Computed values

With HSE06 on r2SCAN+rVV10 geometries, we obtain for polar orthorhombic (Pca21) ZrO₂ with Gd on 12.5% of the cation sites and compensating vacancies on 3.12% of the O sites (clamped to the polar phase's (001) plane at 0% biaxial strain, in its own lowest orientation, one quasi-random Zr28Gd4O62 cell) (remark: not checked against measurements; a more distorted form of the stress-free polar phase is lower) an energy relative to the polar o-phase (Pca2_1) film of 0.0 meV per formula unit. With r2SCAN+rVV10 on rev-vdW-DF2 geometries, we obtain for an ordered monolayer of the alkyne C8H6 (Ge-H* + R-C≡CH → Ge-CH=CHR*, R = phenyl) on H-capped Ge(111) (every first-layer Ge bearing a single H) (3.61 molecules per nm², 2 per cell) (remark: not checked against measurements) a reaction energy per molecule relative to the uncoated surface and gas-phase molecules (negative = favorable) of -2.37 eV. With harmonic transition-state theory on optB88-vdW//rev-vdW-DF2, we obtain for HI* dissociation into H* and I* on PF₃-covered Rh(111) (PF₃ coverage 3.0 nm⁻²) (1.01 nm² cell) (remark: the same calculation in rev-vdW-DF2 missed its lab check on clean surfaces' barriers; the saddle is mainly another motion than the bond's breaking) a log10 of the forward rate constant in s⁻¹ at 200 °C of 13.0, a log10 of the forward rate constant in s⁻¹ at 300 °C of 13.1, a log10 of the forward rate constant in s⁻¹ at 400 °C of 13.1 and a log₁₀(k_−1/s⁻¹), reverse step, per site with θ = 1 for each reacting adsorbate, T = 300 °C of -1.9. With RPBE//rev-vdW-DF2, we obtain for the dissociation of adsorbed AlI₃ into adsorbed AlI₂ and I on CH₂CHCH₂-precovered Al/Co-terminated CoAl(110) (3.3 CH₂CHCH₂/nm²) (0.91 nm² cell) (remark: the barrier may be too high, as the path starts above the reactants' lowest state; the saddle has no imaginary mode on a rigid slab) an energy of the activated complex relative to the reactant in the gas phase of 1.63 eV and a coverage-induced shift of the transition-state energy from its clean-surface value, both relative to the gas phase of 3.61 eV. Calculations on W-site-doped 2H-WS₂ (P63/mmc) with an atomic ratio Fe/(W + Fe) of 4.17% (7.7×10²⁰ cm⁻³) (bulk layered crystal, periodic array of neutral dopants, at the undoped r2SCAN+rVV10 lattice, second-lowest competing form, site symmetry mm2) with r2SCAN+rVV10 (remark: not checked against measurements) yield an energy relative to the preferred form with site symmetry -6m2 of 0.210 eV, a mean NN distance dNN of Fe of 2.301 Å, a minimum nearest-neighbour distance of Fe of 2.291 Å, a maximum Fe–ligand bond length of 2.321 Å, a magnitude of the Fe off-centring from the lattice site of 0.10 Å and a total spin moment per impurity of 2 μ_B. With r²SCAN, we obtain for an Y–Ta defect pair (Y(Hf)–Ta(Hf)) in o-hafnium(IV) oxide [Pca2₁] (in its lowest form at each charge) (remark: the supercell may bias an open shell's anisotropy; not checked against measurements) a formation energy shift per percent of tensile biaxial (001) strain, q = -1, at EF = EV of -101 meV/% and a strain sensitivity of the charged-state formation energy at the VBM, q = -1, uniaxial tensile stress along [100], signed per unit tensile strain of 3 meV/%. With r²SCAN, we obtain for TaAl3 [I4/mmm] (D022 structure, under a constant hydrostatic pressure of 8 GPa, in tension along [100], other stresses relaxed, stress and strain counted from the hydrostatic state) (remark: past the first instability in r2SCAN) a lowest vibrational frequency of a small supercell strained 13.8% in tension (rigid translations removed, imaginary shown as negative) of -0.81 THz. With a mean-field microkinetic model on rev-vdW-DF2 (worse than guessing on published processes), we obtain for Cu grown on Cu(111) by thermal [Cu(Me-amd)]2/(CH₃)₃CNH₂ ALD (doses: 10 Pa for 2 s then 100 Pa for 10 s, with 5 s purges, Me-amd: N,N'-dimethylacetamidinate) (remark: this model missed its lab check; the precursor already loosens a ligand as it lands; the model has no sink for the precursor's carbon, so any that stays limits growth; unlimited, CVD-like growth from an endless supply of gas, with solid C favoured) a net Cu deposition per ALD cycle at 400 °C of 240000 atoms/nm². With PBEsol at r2SCAN's lattice, we obtain for a H–H defect pair (Hᵢ–Hᵢ) in alpha-quartz germanium(IV) oxide [P3₁21] (charge 0, C2 symmetry, local vibrational mode: the 3rd highest of 5, a rattling of H2 mixed with its rotation, which is far from harmonic, in a phonon gap) (remark: its lab check passed, but had no case like this) a harmonic vibrational frequency of 697 cm-1. Calculations on a bilayer of α-In2Se3-type Al2Se3 (fourfold side up) on α-In2Se3-type Al2Se3 (fourfold side down) in AbBcA CaBbC stacking (sites lettered from the bottom, anions in capitals) with rev-vdW-DF2 (remark: not checked against measurements) yield an interlayer shear frequency ωS in the rigid-layer model of 12.5 cm-1 and an interlayer breathing mode of rigid layers of 26.4 cm-1. Calculations on polar orthorhombic (Pca21) Hf₀.₅Zr₀.₅O₂ (clamped to the polar phase's (101) plane at +1% biaxial strain, in its own lowest orientation, one quasi-random Hf16Zr16O64 cell) with HSE06 on r2SCAN+rVV10 geometries (remark: not checked against measurements) yield a calculated energy gap of 5.67 eV. With LDA on r2SCAN+rVV10 geometries, we obtain for a shorted capacitor of polar (Pca21) Hf0.5Zr0.5O2 (111) between Ir(111) electrodes (6 cation planes thick, ordered alloy, fcc Ir strained to fit the film, abrupt single-domain model, polarization counted from cubic fluorite, with 1/2 O removed and 1/2 N added for each outermost cation at its top interface, polarized toward the top interface) (remark: not checked against measurements) an electron barrier shift ΔΦe at the upper interface (nonstoichiometric minus stoichiometric) of -0.47 eV. Calculations on AlHCp adsorbed on Al/Cu-terminated η2-CuAl(001) (axes b < c < a) with rev-vdW-DF2 (remark: this method missed its lab check) yield a ΔEf (vs. Al(s), CH₄(g), H₂(g)) of 4.87 eV. Calculations on an O atom (bonded to 3 Ga; 3.53 Å from the defect) at an O vacancy (charge +2; the missing O was bonded to 3 Ga; nearest metals Ga at 1.9 Å, Ga at 2.2 Å, Ga at 2.3 Å, Ga at 3.0 Å and Ga at 3.5 Å) in amorphous Ga-Zn oxide (Ga:Zn = 5:1) with LAK on r2SCAN geometries (remark: such values missed their lab check; a learned potential made the glass) yield a ¹⁷O quadrupolar coupling constant C_Q of 3.76 MHz. With r2SCAN+rVV10, we obtain for the reaction H2O(g) → O(surface) + H2(g) on initially bare cubic TaN(100), after adsorbing 7.8 O per nm² (0.77 nm² cell) (remark: not checked against measurements; a rebuilt layer, which a real surface needn't reach; r2SCAN+rVV10's magnetism here may be an artefact; the starting surface has a lower form) a mean energy of reaction for building up this coverage from zero of -1.92 eV. Calculations on one additional O atom incorporated in an amorphous Ru₅₀Ti₅₀ matrix (in one cell, at the most stable site, with nearby atoms Ti 1.99, Ti 2.04, Ti 2.06, Ti 2.07, Ru 2.15 Å away) with r²SCAN (remark: a learned potential made the glass) yield an O Bader charge of -1.35 e, an approximate volume change per added O atom of 4.0 Å^3 and a maximum host-atom displacement (Ru atom) of 0.22 Å. Calculations on a surface Ti atom (bonded to 5 N, and to C of the adsorbate; 0.1 Å above the adsorbate-free surface's top heavy atom; one of 2 alike) beside the adsorbed product of the step AlMe2* → AlMe* + Me* (earlier: AlMe3 monomer dissociates at its bond to Me) on pristine TiN(100) (coverage 0.86 per nm²) with RPBE ΔSCF on r2SCAN+rVV10 geometries (remark: its lab check passed, but had no case like this; the program warned about the relaxation's electronic state; its calibration, in a metal, may not carry over; the product may have lower forms) yield a Ti 2p3/2 core-level binding energy (CLBE, Fermi-level reference, aligned to one measured peak) of 455.05 eV. Calculations on (111)-oriented polar orthorhombic HfO₂ (space group Pca2_1) between short-circuited (0001)-oriented ruthenium electrodes (6 cation planes thick, hcp Ru strained to fit the film, abrupt single-domain model, polarization counted from cubic fluorite, with 1/2 O added and 1/2 H added for each outermost cation at its top interface, polarized toward the top interface, at the interface that the polarization points away from) with r2SCAN+rVV10 (remark: not checked against measurements) yield a N_contacts/A for O(film)–Ru(electrode) of 11.1 per nm², a smallest interatomic separation between film-side O and electrode-side Ru of 1.98 Å, a mean separation of film O and electrode Ru atoms in contact across the interface of 2.20 Å, a N_contacts/A for Hf(film)–Ru(electrode) of 33.4 per nm², a smallest interatomic separation between film-side Hf and electrode-side Ru of 2.98 Å and a mean separation of film Hf and electrode Ru atoms in contact across the interface of 3.44 Å. Calculations on tetragonal P42/nmc HfO₂ with Y substituting 12.5% of the cation sites and charge-compensating vacancies on 3.12% of the O sites (clamped to the polar phase's (001) plane at +2% biaxial strain, in its own lowest orientation, one quasi-random Hf28Y4O62 cell) with LDA (remark: the same calculation in r2SCAN+rVV10 missed its lab check; the tetragonal cell is distorted, and is tetragonal only on average) yield an energy relative to the polar o-phase (Pca2_1) film of -3.2 meV per formula unit. With harmonic transition-state theory on optB88-vdW//rev-vdW-DF2, we obtain for the reaction MoOCl4* → MoCl4* + O* on Si-terminated Mo3Si(110) precovered with 7.4 Cl per nm² (1.35 nm² cell) (remark: the same calculation in rev-vdW-DF2 missed its lab check on clean surfaces' barriers; the layer rearranges into a higher form than its reference, and a lower one may exist; may be too fast, as any rise to the separated fragments isn't counted) a log10 of the forward rate constant in s⁻¹ at 200 °C of -4.7, a log10 of the forward rate constant in s⁻¹ at 300 °C of -2.0 and a log10 of the forward rate constant in s⁻¹ at 400 °C of -0.1. Calculations on a free-standing (011) film of 8 cation layers cut from monoclinic (P21/c) Hf0.5Zr0.5O2 (Hf and Zr in alternate planes, with 3 HCl taken up on each face per 38 Å² cell) with one-shot HSE06 on r2SCAN+rVV10 orbitals and geometries (remark: not checked against measurements; some molecules are loosely bound and turn easily; sensitive to the arrangement of H; the k-mesh can miss a band edge) yield a bulk-based electron affinity of the surface with the higher vacuum level of 4.05 eV and an electron affinity from the bulk CBM at the surface with the lower vacuum level of 3.27 eV. With HSE06 ΔSCF on r2SCAN+rVV10 geometries, we obtain for a surface Al atom (bonded to 3 O, and to S of the adsorbate; 0.4 Å above the adsorbate-free surface's top heavy atom) beside adsorbed atomic S on bare α-Al2O3(0001) (coverage 0.73 per nm²) (remark: its lab check passed, but had no case like this) a ΔEB(Al 2p3/2) relative to the substrate line of 0.22 eV. With r²SCAN, we obtain for Al at the coincidence-site interface joining Rh(111) to TiN(001) (one solute atom per 1.00 nm², matched at 16:11 surface cells, rotated by 4.3°, TiN strained by 2.4% and -0.8%) (remark: not checked against measurements; an idealized interface, with no sites tried inside the TiN; the host has moments that may be an artifact) a surface segregation energy, substitutional solute in bulk Rh to the TiN fracture surface, negative if bound of 3.06 eV. Calculations on an O atom (bonded to 1 In, 1 Ga and 1 Zn; to 1 In, 1 Ga and 2 Zn without the defect; 3.69 Å from the defect) at an O vacancy holding two H (charge +2; as one H on metal and a hydroxyl; the missing O was bonded to 3 In and 1 Ga; nearest metals In at 2.1 Å, In at 2.2 Å, Ga at 2.4 Å, In at 2.4 Å and Ga at 3.7 Å) in a-InGaZnO (In:Ga:Zn = 3:2:1) with HSE06 on r2SCAN geometries (remark: such values missed their lab check; a learned potential made the glass) yield a ¹⁷O quadrupolar coupling constant C_Q of 4.68 MHz. Calculations on an O atom (bonded to 1 In and 3 Zn at 1.93 to 2.15 Å) in non-crystalline In-Zn oxide of metal composition In:Zn = 1:1 (defect-free, quenched sample 6) with r²SCAN (remark: such values missed their lab check; a learned potential made the glass) yield a ¹⁷O quadrupolar coupling constant C_Q of 1.61 MHz and an EFG asymmetry parameter η of 0.80. With PBEsol, we obtain for the band of the bend of OH bonded to Si (mixed with the motion of the slab's own bonds; Si-O stretch of OH bonded to Si; the 2nd highest in wavenumber of 3 such; one mode per cell) at the reacting site before the step O-H* + SiMe2(NMe2)2 → O-SiMe(NMe2)2* + CH4 on amorphous SiO2 with 4.1 OH per nm² (1.5 nm² cell) (remark: not checked against measurements; one small patch, and a learned potential made the glass; less sure, as it couples to atoms that were held) an IR intensity per cell from the dynamic dipole normal to the surface of 55 km/mol. With r²SCAN, we obtain for an additional germanium atom in the amorphous Ru₈₀P₂₀ matrix (relaxed from the largest voids, mean over sites) (remark: a learned potential made the glass) a net Bader charge on Ge at the saddle point of the lowest-barrier jump of 0.34 e, a Ge Bader volume in the transition state for the lowest-barrier migration hop of 12.5 Å^3, a magnetic moment of Ge at the saddle point of the jump with the lowest migration barrier of 0 μ_B and a distance between Ge and the closest neighboring atom at the saddle point of the lowest-barrier jump of 2.34 Å. With DD-RSH-CAM, we obtain for Rh on the Ga site in ordered Ga₀.₅Al₀.₅Sb [P4̄m2] (an ordered alloy) (remark: spin-orbit coupling matters here, and is left out; less sure for a partly filled d or f shell; a charge may not be stable) a (−/2−) level relative to the valence band maximum of 1.04 eV and a (−/2−) level's depth below the conduction band minimum of 0.12 eV. With HSE06 on r2SCAN geometries, we obtain for an O atom (bonded to 4 In; 3.18 Å from the defect) at interstitial H (charge +1; as a hydroxyl; nearest metals In at 2.6 Å, In at 2.7 Å, In at 2.7 Å, In at 2.9 Å and In at 2.9 Å) in amorphous-phase In₂O₃ (remark: such values missed their lab check; a learned potential made the glass) a ¹⁷O quadrupolar coupling constant C_Q of 1.74 MHz. Calculations on orthorhombic (oIII, Pca2_1) ZrO₂ with 3.12% of its oxygen sites left vacant without charge compensation ((001) film at 0% biaxial strain, Zr32O62 cell, lowest unconstrained path found for polarization reversal in 32 formula units) with r2SCAN+rVV10 (remark: not checked against measurements; a path that begins at a vacancy wasn't tried) yield a polarization reversal barrier of 35.2 meV per formula unit. With r2SCAN+rVV10, we obtain for (001)-oriented polar orthorhombic Hf₀.₅Zr₀.₅O₂ (space group Pca2_1) between short-circuited (110)-oriented tungsten electrodes (8 cation planes thick, ordered alloy, bcc W strained to fit the film, abrupt single-domain model, polarization counted from cubic fluorite, polarized from bottom to top, with one added O atom between cation planes 4 and 5 from the bottom, one per 79 Å², neutral cell) (remark: not checked against measurements) a defect formation energy of the additional O, from O₂ at 0 K, without corrections of 1.35 eV, a Bader electron transfer from the defect to the bottom electrode atoms of -0.03, a ΔNe (Bader, defect to top electrode's own atoms) of -0.03 and a Bader charge of the added O of -0.73 e. With HSE06, we obtain for a near-interface Si vacancy, HfO₂/SiO₂ on (001) Si₀.₇₅Ge₀.₂₅ strained to the Si lattice (1.6 Å into the Si0.75Ge0.25 from interface 4, the lower (001) face of Si0.75Ge0.25 against SiO2, at a site bonded to 4 Si) (remark: one site in one model; one charge is only metastable; the defect moves or rebonds away from this site; includes a wider rearrangement of the stack; this method missed its lab check) a vertical transition level relative to the valence band maximum of Si₀.₇₅Ge₀.₂₅, q = +2 → +1 of 0.04 eV, a structural relaxation energy after vertical charging, q = +2 to q = +1 of 0.25 eV and a mass-weighted displacement ΔQ between charge states +2 and +1 of 2.7 amu^½ Å.